{"formula": "SrCaRuCuO6", "sg": "R3", "xc": "DFT (PBEsol)", "remark": "doubtful: the cell and its end members may not have kept one structure", "Ca2RuCuO6–Sr2RuCuO6 mixing energy (R3 endmembers as reference) [meV/atom]": 8.554}